Calculated properties

Y<sub>2</sub>Ni<sub>2</sub>Sn<sub>3</sub> (space group Cmcm, orthorhombic); DFT-r2SCAN; electronic density of states N(E<sub>F</sub>) with SO coupling: 0.49 per eV per atom
SrIr<sub>2</sub>Sn<sub>2</sub> (space group I4/mmm, tetragonal); DFT-r2SCAN; mean Bader charge on strontium atoms: 1.42 e; mean Bader charge on iridium atoms: -0.98 e; mean Bader charge on tin atoms: 0.27 e
Y<sub>3</sub>Sc<sub>2</sub>Mg<sub>2</sub> (space group Cmmm, orthorhombic); DFT-r2SCAN; net magnetization: 0.00 Bohr magnetons per atom
SrCuMgF<sub>6</sub> (space group P-31c, trigonal); r2SCAN shifted to the HSE06 gap; threshold energy for direct absorption of 1 per micrometer: 4.48 eV; calculated absorption onset energy minus bandgap: 0.05 eV; threshold energy for direct absorption of 10 per micrometer: 7.54 eV; α<sub>dir</sub>(589 nm): 0.00 per μm; maximum theoretical PV efficiency for a 0.5-micrometer-thick absorber (direct absorption only): 0.0 %
TiAuAl (space group P6<sub>3</sub>/mmc, hexagonal); DFT-r2SCAN; density of states at the Fermi energy: 0.57 per eV per atom
Ba<sub>3</sub>Sr<sub>2</sub>Mg (space group Cmmm, orthorhombic); DFT-r2SCAN; net magnetization: 0.00 Bohr magnetons per atom
CsCl-type RbI (space group Pm-3m, cubic); r2SCAN+rVV10; E<sub>hull</sub>: 0.0 meV per atom; E<sub>coh</sub>: 2.85 eV per atom; density: 4.23 g/cm³; formation energy per atom including spin-orbit coupling: -1.696 eV per atom; vs experimental value: RbI (Fm-3m): cohesive energy 123.6 kcal/mol, formation enthalpy -328.7 kJ/mol (298 K); RbI (cubic, Fm-3m): density 3.551 g/cm³ (single crystal, 300 K)
NiRuP (space group F-43m, cubic); DFT-r2SCAN; incompressibility: 240 GPa
SrPt<sub>2</sub>GaSi (space group P4/nmm, tetragonal); DFT-r2SCAN; lightness in the CIE L*a*b* color space: 85; a* (CIELAB colour): -4; yellowness (b*): 13; CIE 1976 a,b chroma: 14
CuZn<sub>2</sub>AlSe<sub>4</sub> (space group I-42m, tetragonal); DFT-r2SCAN; density-of-states mass of conduction electrons: 0.14 m_0; electron effective density of states (Nc) at 300 K: 1.3e+18 cm⁻³; energy separation to the next conduction band: 0.99 eV; hole effective mass: 1.0 m_0; hole density-of-states effective mass: 1.1 m_0; N<sub>V</sub> (300 K): 2.9e+19 cm⁻³
Lu<sub>2</sub>CAt<sub>2</sub> (space group P-3m1, trigonal); r2SCAN+rVV10; density-of-states mass of conduction electrons: 2.0 m_0; electron effective density of states (Nc) at 300 K: 6.9e+19 cm⁻³; energy separation to the next conduction band: 2.93 eV; hole effective mass: 0.46 m_0; hole density-of-states effective mass: 0.90 m_0; N<sub>V</sub> (300 K): 2.2e+19 cm⁻³
Fe<sub>4</sub>Ni<sub>5</sub>Pt (space group C2/m, monoclinic); DFT-r2SCAN; site-projected magnetic moment of Pt: 0.37 μ_B
CaNi<sub>12</sub> (space group I4/mmm, tetragonal); DFT-r2SCAN; Ni 3d electron count per atom (filled states): 8.8; normalized first moment of the occupied Ni 3d projected density of states about E<sub>F</sub>: -2.29 eV
BiZnO<sub>3</sub> (space group P-1, triclinic); DFT-r2SCAN; nearest-neighbour bond length d(Zn–O): 2.01 angstrom; nearest-neighbour bond length d(Bi–O): 2.06 angstrom
CaCu<sub>2</sub>Ge (space group P6<sub>3</sub>/mmc, hexagonal); DFT-r2SCAN; R at λ = 450 nm: 40 %; R at λ = 550 nm: 50 %; R at λ = 633 nm: 59 %; R at λ = 650 nm: 60 %
cubic HoPd₂Sn (space group No. 225); DFT-r2SCAN; R at λ = 450 nm: 25 %; R at λ = 550 nm: 56 %; R at λ = 633 nm: 58 %; R at λ = 650 nm: 59 %